[DFT (r2SCAN)] FO15Si2Zr6 [P1], middle pair: minimum F–F separation = 3.573 Å